Calculated properties

Calculations on tetragonal Cr3GeN (P-42_1m, tetragonal) with GGA-PBEsol yield an enthalpy of formation of -0.36 eV atom⁻¹.